1. VNi₆Sn [P4/mmm]: GGA-PBEsol electronic DOS in a window of about ±0.2 eV centered on the Fermi energy 0.709 states/eV per atom, Voigt–Reuss–Hill shear modulus 95.03 GPa, Hill Young's modulus EH 247.9 GPa, second-order elastic constant C11 308.4 GPa, second-order elastic constant C12 163.0 GPa, second-order elastic constant C13 166.8 GPa
2. V2CuSi [P4/mmm]: LDA (VWN) electronic DOS in a window of about ±0.2 eV centered on the Fermi energy 0.579 states/eV per atom
3. HfRuIrIn [F-43m]: HSE electronic DOS in a window of about ±0.2 eV centered on the Fermi energy 0.057 states/eV per atom
4. CaCo₂Ge₂ [I4/mmm]: LDA+U electronic DOS in a window of about ±0.2 eV centered on the Fermi energy 0.442 states/eV per atom
5. Hf₂AgGa [Fm-3m]: rMS-RPBEl electronic DOS in a window of about ±0.2 eV centered on the Fermi energy 0.406 states/eV per atom, mean Fermi velocity ⟨vF⟩ 2.502 10⁵ m/s
6. Zr3C2 [P-3m1], +1.5% biaxial strain in the (11-20) plane, other dimensions held: r²SCAN electronic DOS in a window of about ±0.2 eV centered on the Fermi energy 0.514 states/eV per atom, elastic strain energy 7.294 meV per atom, mean in-plane normal stress in the tension-positive convention 4.777 GPa
7. WPdNi₄ [F-43m]: GGA-PBEsol electronic DOS in a window of about ±0.2 eV centered on the Fermi energy 0.813 states/eV per atom, Voigt–Reuss–Hill shear modulus 125.4 GPa, Hill Young's modulus EH 325.3 GPa, second-order elastic constant C11 414.4 GPa, second-order elastic constant C12 194.0 GPa, second-order elastic constant C44 136.6 GPa
8. ZrIrNiSi₂ [I-4m2]: MS-PBEl electronic DOS in a window of about ±0.2 eV centered on the Fermi energy 0.518 states/eV per atom
9. CsCl-type LuZn: r²SCAN+SOC electronic DOS in a window of about ±0.2 eV centered on the Fermi energy 0.635 states/eV per atom, mean Fermi velocity ⟨vF⟩ 5.218 10⁵ m/s
10. CaYRh₂ [Fm-3m]: GGA-PBEsol electronic DOS in a window of about ±0.2 eV centered on the Fermi energy 0.356 states/eV per atom, mean Fermi velocity ⟨vF⟩ 7.823 10⁵ m/s, Drude plasma energy ħω_p averaged over directions 5.675 eV, product of resistivity and electron mean free path, averaged over directions 12.52 10⁻¹⁶ Ω m²
11. Ti3N2 [R-3c]: r²SCAN electronic DOS in a window of about ±0.2 eV centered on the Fermi energy 0.404 states/eV per atom
12. Re₃Si₄ [I4/mmm], at 4 GPa: AM05 electronic DOS in a window of about ±0.2 eV centered on the Fermi energy 0.389 states/eV per atom
13. Ga3Ge [Fm-3m]: HSE03 (remark: doubtful: the k-mesh, or the interpolation on it, may be too coarse) electronic DOS in a window of about ±0.2 eV centered on the Fermi energy 0.510 states/eV per atom, mean Fermi velocity ⟨vF⟩ 9.031 10⁵ m/s
14. Sc₃B₄ [Immm]: GGA-PBEsol electronic DOS in a window of about ±0.2 eV centered on the Fermi energy 0.560 states/eV per atom, Voigt–Reuss–Hill shear modulus 120.2 GPa, Hill Young's modulus EH 278.2 GPa, Hill-averaged Poisson ratio 0.158, polycrystalline longitudinal sound velocity 9.036 km/s, transverse acoustic velocity vT in polycrystalline form 5.761 km/s
15. In₂Ag₂SnSb [P4mm]: DFT-LDA electronic DOS in a window of about ±0.2 eV centered on the Fermi energy 0.359 states/eV per atom
16. CuAg₂SnTe₄ [I-42m]: TM electronic DOS in a window of about ±0.2 eV centered on the Fermi energy 0.490 states/eV per atom
17. TaRh [Pnma]: rev-vdW-DF2 electronic DOS in a window of about ±0.2 eV centered on the Fermi energy 0.611 states/eV per atom
18. Ta3MoSi2C2 [P3m1], on the lattice of Ta3MoGa2C2: rev-vdW-DF2 electronic DOS in a window of about ±0.2 eV centered on the Fermi energy 0.524 states/eV per atom
19. InGa₂BSb₄ [Pm]: WC electronic DOS in a window of about ±0.2 eV centered on the Fermi energy 0.051 states/eV per atom
20. TiGaSi [Cmcm], +1.6% uniaxial strain along [010]: HSE electronic DOS in a window of about ±0.2 eV centered on the Fermi energy 0.368 states/eV per atom, elastic strain energy 2.019 meV per atom, uniaxial stress (tension positive) 2.561 GPa
21. Zr₃Ir₂PdAl₃ [P-62m]: GGA-PBEsol electronic DOS in a window of about ±0.2 eV centered on the Fermi energy 0.454 states/eV per atom, Voigt–Reuss–Hill shear modulus 55.16 GPa, Hill Young's modulus EH 149.0 GPa, second-order elastic constant C11 256.9 GPa, second-order elastic constant C12 105.0 GPa, second-order elastic constant C13 156.5 GPa
22. YRu₂SiP [I4mm]: GGA-PBEsol electronic DOS in a window of about ±0.2 eV centered on the Fermi energy 0.335 states/eV per atom, Voigt–Reuss–Hill shear modulus 105.4 GPa, Hill Young's modulus EH 264.2 GPa, second-order elastic constant C11 326.5 GPa, second-order elastic constant C12 133.2 GPa, second-order elastic constant C13 103.7 GPa
23. ZnMn₄S₂Te₃ [R3m], on the lattice of ZnCd4S2Te3: GGA-PBEsol electronic DOS in a window of about ±0.2 eV centered on the Fermi energy 0.419 states/eV per atom, spin polarization near EF -83.01 %, maximum local spin moment 4.403 Bohr magnetons
24. MgPt₂Ga [P4/mmm]: r²SCAN electronic DOS in a window of about ±0.2 eV centered on the Fermi energy 0.217 states/eV per atom, Drude plasma energy ħω_p averaged over directions 7.409 eV, ωp (basal plane) 6.067 eV, Drude plasma energy ħω_p along the c axis 9.543 eV, product of resistivity and electron mean free path, averaged over directions 11.54 10⁻¹⁶ Ω m², basal-plane resistivity scaling figure of merit (ρ0λ) 17.22 10⁻¹⁶ Ω m²
25. Cu₃Sn [P6₃/mmc]: DFT-LDA (remark: doubtful) electronic DOS in a window of about ±0.2 eV centered on the Fermi energy 0.281 states/eV per atom
26. Ba₂Al₃Sn [Pmm2], on the lattice of Ba2Ga3Sn: rSCAN electronic DOS in a window of about ±0.2 eV centered on the Fermi energy 0.501 states/eV per atom
27. Y₃PdIn₂ [P-3m1]: HSE electronic DOS in a window of about ±0.2 eV centered on the Fermi energy 0.498 states/eV per atom
28. TaRh₂ [Cmcm]: r²SCAN+SOC electronic DOS in a window of about ±0.2 eV centered on the Fermi energy 0.653 states/eV per atom
29. Mg₃ZrAu₄ [Im-3m]: HSE electronic DOS in a window of about ±0.2 eV centered on the Fermi energy 0.499 states/eV per atom
30. Ca2CuO3 [Immm]: MS0 electronic DOS in a window of about ±0.2 eV centered on the Fermi energy 0.113 states/eV per atom
31. Al₄Ga [I4/m], on the lattice of Al4Si: GGA-PBEsol electronic DOS in a window of about ±0.2 eV centered on the Fermi energy 0.373 states/eV per atom
32. Co₃Si [P6₃/mmc], +1.2% uniaxial strain along [0001]: HSE electronic DOS in a window of about ±0.2 eV centered on the Fermi energy 0.484 states/eV per atom, elastic strain energy 2.007 meV per atom, uniaxial stress (tension positive) 5.569 GPa